diamond cubic Si (space group Fd-3m), interstitial N atom neighboring C at a substitutional site, charge +1, Cs symmetry, local vibrational mode: the 5th highest of 5 by r²SCAN -> isotope shift of the harmonic wavenumber (¹³C in place of ¹²C at the defect's C) -15.4 cm-1